{"formula": "(100) Fe₂CoPdNi₂ surface", "sg": "C2/m", "case": "11.3 Å film", "xc": "EAM (force field)", "surface energy σ [J/m^2]": 1.81}
{"formula": "(112̄0) KBiSeTe surface", "sg": "R3m", "case": "10.9 Å film", "xc": "DFT-PBEsol", "surface energy σ [J/m^2]": 0.42}
{"formula": "(001) SrNiGe₂ surface", "sg": "Cmcm", "case": "4.2 Å film", "xc": "DFT-r2SCAN", "surface energy σ [J/m^2]": 0.94}
{"formula": "NbVC", "sg": "C2/m", "case": "(010) surface, 4.5 Å film", "xc": "r2SCAN+D3(BJ)-ATM", "remark": "doubtful: it includes the strain energy of another functional's geometry", "surface energy σ [J/m^2]": 3.25}
{"formula": "(100) LaRu₂GeP surface", "sg": "I4mm", "case": "8.3 Å film", "xc": "r2SCAN+SOC", "surface energy σ [J/m^2]": 1.75}
{"formula": "(001) Ba₂PdO₃ surface", "sg": "Immm", "case": "13.2 Å film", "xc": "MACE-MPA-0 (machine-learned potential)", "surface energy σ [J/m^2]": 0.49}
{"formula": "(110) Ti₅Ni₃ surface", "sg": "P4/mmm", "case": "10.5 Å film", "xc": "SevenNet-0 (machine-learned potential)", "surface energy σ [J/m^2]": 1.61}
{"formula": "(001) Ag₄Zn surface", "sg": "C2/m", "case": "9.0 Å film", "xc": "DFT-PBEsol", "surface energy σ [J/m^2]": 1.25}